{"formula": "orthorhombic Cr3B4", "sg": "No. 71", "xc": "PBE0", "remark": "in its own antiferromagnetic order", "magnetic moment [μB/atom]": 0.00}
{"formula": "trigonal Mn2ZnAs2", "sg": "No. 164", "xc": "BEEF-vdW", "remark": "in its own antiferromagnetic order", "magnetic moment [μB/atom]": 0.00}